With r²SCAN, we obtain for tetragonal Fe1 Ni1 Pt2 in P4/mmm, no. 123 a density of 15.49 g/cm³, an energy above competing phases of -25 meV/atom, a cohesive energy of 5.47 eV/atom and a states at Fermi level of 0.54 per eV per atom. In experiments on it, the density is 15.39 g/cm³ (ferronickelplatinum).
With r²SCAN, quasi-harmonic to first order, we obtain for hexagonal Ag7 Sn1 in P-6m2, no. 187 a mean linear thermal expansion at 300 K by r2SCAN of 21.9 10⁻⁶/K, a mean Grüneisen parameter at 300 K by r2SCAN of 2.72 and a thermal pressure coefficient at 300 K by r2SCAN of 6.16 MPa/K.
With r²SCAN, we obtain for MgBeS4 in P21 a calculated least direct gap of 2.58 eV.
With r²SCAN+rVV10, we obtain for Hf4Al3 in P6/mmm a net magnetic moment of 0.00 μB per atom.
Calculations on orthorhombic ordered Zr<sub>0.25</sub>Ti<sub>0.75</sub>H in Fmmm, no. 69 with r²SCAN yield a density of 4.63 g/cm³, a cohesive energy of 4.05 eV/atom and a states at Fermi level of 0.406 per eV per atom.
With DD-r²SCANH with spin-orbit coupling, we obtain for orthorhombic Cl1 F1 H1 Tl1 in Ima2, no. 46 an excess of the least direct gap over the band gap by DD-r2SCANH of 0.00 eV.
Calculations on orthorhombic O7 Pb3 Ti2 in Pmmn, no. 59 with r²SCAN+rVV10 yield a net magnetic moment of 0.00 μB per atom.
Calculations on tetragonal Os1 Ta2 in I4/mmm, no. 139 with phonons alone in PBEsol, at 300 K yield a mean free path of electrons at 300 K of 5.5 nm.
With linear response in PBEsol, we obtain for tetragonal Mo2 Ti1 in I4/mmm, no. 139 an electron-phonon coupling λ of 0.33.
With PBEsol, we obtain for tetragonal La2 Th1 Y1 in P4/mmm, no. 123 a density of 7.72 g/cm³ and a states at Fermi level of 1.61 per eV per atom.
Calculations on trigonal Pd2 Pt1 Tl3 in P-3m1, no. 164 with r²SCAN yield a formation energy of -0.09 eV per atom.
With r²SCAN, we obtain for AgTaO3 in F-43m (remark: without LO-TO splitting) a highest zone-center phonon frequency of 905 cm⁻¹.
Calculations on tetragonal barium dioxide with DD-r²SCANH with spin-orbit coupling yield a calculated band gap of 5.25 eV.
With PET-MAD, in a cluster expansion on structures that the potential relaxed and DFT didn't, we obtain for TcOsAl2 in P4/mmm (pair: Os Tc) (remark: or higher, for two elements that lie mostly apart) a temperature of full disorder by a learned potential's cluster expansion of 4000 K.
Calculations on orthorhombic barium zinc oxide in Cmcm, no. 63 with r²SCAN yield a density of 5.27 g/cm³, an energy above competing phases of 193 meV/atom and a cohesive energy of 4.37 eV/atom.
Calculations on hexagonal Bi5 Ti1 Y3 in P6<sub>3</sub>/mcm, no. 193 with a learned potential, Reuss's bound at 300 K, on a structure that the potential relaxed and DFT didn't yield a Reuss bulk modulus at 300 K by a learned potential of 63.5 GPa.